Task: estimate the DFT (PBEsol) result for the Ag1 Au6 In2(100) surface (space group P4<sub>2</sub>/mnm) (8.9 Å film).
Answer: density of states within about 0.2 eV of the Fermi level 0.350 states/eV per atom